Computed values

crystal  space group  method  E_f [eV/atom]
Ti3AlC2  P63/mmc  rev-vdW-DF2  -0.84